First-principles data

We ran DFT-r2SCAN on CuCaPH (P63mc) and found that its E_form is -0.61 eV/atom.
We ran WC on SnGeSeTe (Pmmm) (remark: doubtful: it includes the strain energy of another functional's geometry) and found that its E_form is -0.24 eV/atom.
We ran MS-PBEl on CdKFBrCl (Cm) (remark: doubtful: it includes the strain energy of another functional's geometry) and found that its E_form is -1.67 eV/atom.
When TiRh6Ga (P4/mmm) is calculated with DFT-r2SCAN, the E_form is -0.51 eV/atom.
We ran WC on Mo2ZrTiSi4 (Pm) (remark: doubtful: it includes the strain energy of another functional's geometry) and found that its E_form is -0.54 eV/atom.
When Cs2Na2Mg4Sb3As (I4mm) is calculated with DFT-r2SCAN, the E_form is -0.69 eV/atom.
We ran DFT-r2SCAN on IrSbS (P21/c) and found that its E_form is -0.58 eV/atom.
When AlZnMg2 (P4mm) is calculated with DFT-HSE06 (remark: doubtful: it includes the strain energy of another functional's geometry), the E_form is 0.00 eV/atom.
When Pt4Mg2B (Cmmm) is calculated with PET-OMAD-S (machine-learned potential), the E_form is -0.59 eV/atom.
When RbGeCl3 (Pmn21) is calculated with MS2 (remark: doubtful: it includes the strain energy of another functional's geometry), the E_form is -1.34 eV/atom.
We ran DFT-PBEsol on Ga3Al5Sb4As4 (Cm) and found that its E_form is -0.07 eV/atom.
When Ru2ReY2 (Immm) is calculated with DFT-HSE06, the E_form is -0.28 eV/atom.
When FeSeSN3Cl2 (P-1) is calculated with rev-vdW-DF2 (remark: doubtful), the E_form is 0.07 eV/atom.
When Sn4Si3 (R3m) is calculated with AM05 (remark: doubtful: it includes the strain energy of another functional's geometry), the E_form is 0.16 eV/atom.
We ran DFT (LDA) on CdNbPt2 (P4/mmm) (remark: doubtful: it includes the strain energy of another functional's geometry) and found that its E_form is -0.55 eV/atom.
When Pb3Mg3Se5Te (P3m1) is calculated with DFT-HSE06 (remark: doubtful: it includes the strain energy of another functional's geometry), the E_form is -0.86 eV/atom.